DFT results

MnPdO4 [P21/c, #14] by r²SCAN+U+rVV10 → calculated density 6.39 g/cm³, decomposition energy ΔEd (compound minus competing phases) 23 meV/atom
La3GaBr3 [Pm-3m, #221] by r²SCAN+rVV10 → calculated density 5.29 g/cm³, decomposition energy ΔEd (compound minus competing phases) -36 meV/atom, E_coh per atom 4.49 eV/atom, DOS at the Fermi level 0.23 per eV per atom
Mn3CP [I4/mcm, #140] by r²SCAN → calculated density 6.09 g/cm³, decomposition energy ΔEd (compound minus competing phases) 90 meV/atom, E_coh per atom 4.40 eV/atom, DOS at the Fermi level 0.42 per eV per atom
CsCrSe2 [Fd-3m] by PBE → calculated density 5.30 g/cm³, decomposition energy ΔEd (compound minus competing phases) 178 meV/atom, E_coh per atom 3.13 eV/atom
graphite (C) [P63/mmc, #194] by r²SCAN+D3 → calculated density 2.27 g/cm³, decomposition energy ΔEd (compound minus competing phases) 0 meV/atom, DOS at the Fermi level 0.00 per eV per atom [experimental value: density = 2.2 g/cm³ (pyrolytic graphite, 298 K)]
GdZn2 [Imma, #74] by r²SCAN → calculated density 7.93 g/cm³, decomposition energy ΔEd (compound minus competing phases) -41 meV/atom, E_coh per atom 2.73 eV/atom, DOS at the Fermi level 0.73 per eV per atom
Ni5V2O10F2 [P-1, #2] by r²SCAN+rVV10 → calculated density 4.90 g/cm³, E_coh per atom 5.23 eV/atom
Ca4Ni3Ge12 [P4mm, #99] by r²SCAN → calculated density 5.61 g/cm³, decomposition energy ΔEd (compound minus competing phases) 75 meV/atom, E_coh per atom 4.00 eV/atom, DOS at the Fermi level 0.34 per eV per atom